Compound; Case; Functional; Remark; Site-averaged absolute value of C_Q for ¹¹⁵In (all In sites) [MHz]; Average absolute ¹¹⁵In NQCC (C_Q) across the 9 sites bonded to 5 O atoms [MHz]; Average absolute ¹¹⁵In NQCC (C_Q) across the 13 sites bonded to 6 O atoms [MHz]
InGaZnO4 quenched into the amorphous state at 270 K ps⁻¹; 24 In atoms, melt-quench model no. 7, without defects; HSE06 on r2SCAN geometries; "such values missed their lab check, which had only other elements; a learned potential made the glass"; 217; 242; 201